DFT results

- V3Rh5 (Amm2, no. 38): optB88-vdW density of states within about 0.4 eV of the Fermi energy 1.030 states/eV per atom
- In5P2AsSb2 (I-4m2, no. 119), Pb-for-In substitution (PbIn) (next to 2 P and 2 Sb), 1 in 25: r²SCAN (remark: doubtful: the k-mesh, or the interpolation on it, may be too coarse) substitution energy E_sub 1.13 eV
- Hf2TlC (P6_3/mmc, no. 194), (10-10) face, 8.6 Å film: GGA-PBEsol specific surface energy 2.46 J m⁻²
- Ti2BN (Cmcm, no. 63), (001) face, 4.5 Å film: r²SCAN specific surface energy 2.98 J m⁻²
- Ca3PBr3 (Pm-3m, no. 221): GGA-PBEsol m_e* 0.39 m_0
- MoSi2 (Pnma), As substituting for Si (10-fold site), 1 in 16: GGA-PBEsol substitution energy E_sub 0.69 eV
- CaIr2Sn2 (Cmme), Zr substituting for Ca, 1 in 6: optB88-vdW (remark: doubtful: it includes the strain energy of another functional's geometry) substitution energy E_sub 0.88 eV
- Nb2TiC3 (C2/m, no. 12), (010) face, 9.3 Å film: r2SCAN+D3(BJ) density of states within about 0.2 eV of the Fermi energy 0.397 states/eV per atom
- SnO2 (Fd-3m, no. 227), (001) face, 11.2 Å film: GGA-PBEsol specific surface energy 0.95 J m⁻²
- CaMnF6 (R-3), neutral Mn-on-Ca antisite, 32-atom cell: GGA-PBEsol total spin moment per cell 17 μB, largest on-site spin moment 3.811 μB
- Y2VIr3 (R-3m): r²SCAN density of states within about 0.4 eV of the Fermi energy 0.558 states/eV per atom
- CoNi2Cu2 (P-3m1, no. 164), (10-10) face, 8.6 Å film: r2SCAN+rVV10 WF 4.52 eV
- TaPdTe2 (P2_1/c, no. 14), 2D form, 1 layer: PET-OMAD-S (machine-learned potential) (remark: doubtful: it includes the strain energy of another functional's geometry) ΔE_f -0.35 eV atom⁻¹
- YNiAl4Ge2 (R-3m), (11-20) surface, 10.2 Å film: HSE calculated electronic band gap 0.00 eV
- Ti3AgAl4 (P2/m, no. 10), neutral Ag vacancy defect (VAg), 32-atom cell, from the pure elements: SevenNet-0 (machine-learned potential) E_form 0.52 eV
- SnTeS4 (C2/m), sheet, 1 layer: rVV10 hole effective mass m_h* harmonically averaged over directions 0.563 m_0
- MgPtNiAl (F-43m): r²SCAN V/N 13.7 A^3/atom
- Co2AlSi2 (P-3m1, no. 164), Ga-for-Co substitution (GaCo), 1 in 12: TM (remark: doubtful: it includes the strain energy of another functional's geometry) substitution energy E_sub 2.35 eV
- LaInO (P4/nmm, no. 129): GGA-PBEsol density of states within about 0.4 eV of the Fermi energy 0.447 states/eV per atom
- Te (Pm-3m), (001) surface, 9.5 Å film: HSE (remark: doubtful: it includes the strain energy of another functional's geometry) specific surface energy 0.12 J m⁻²
- WTiSiGe3 (C2), (100) surface, 4.2 Å film: GGA-PBEsol density of states within about 0.2 eV of the Fermi energy 0.574 states/eV per atom
- LiScTi2O6 (Pmc2_1, no. 26), Pb-for-Li substitution (PbLi), 1 in 4: HISS (remark: doubtful) total spin moment per cell 0.500 μB, largest on-site spin moment 0.265 μB
- Pt7Ag4 (C2/m, no. 12), (001) face, 13.4 Å film: EAM (force field) specific surface energy 2.47 J m⁻²
- TaRu5Al4 (P4/mmm): HSE density of states within about 0.4 eV of the Fermi energy 0.386 states/eV per atom